Compound, Space group, Theory, Average distance between Br and its 3 nearest neighbours [Å], Average distance between I and its 3 nearest neighbours [Å]
Li2IrI5Br, Cm, r²SCAN+D3(BJ), 2.601, 2.829